SCAN gives Al1 Pt2 Ti1 (space group P4/mmm, tetragonal) ((001) in-plane biaxial strain of -3%) a mean density of states in a window of roughly ±0.2 eV centred on EF of 0.451 states/eV per atom, a mean Fermi velocity ⟨vF⟩ of 4.969 10⁵ m/s and a mean in-plane stress σ∥ (positive = tensile) of -8.771 GPa.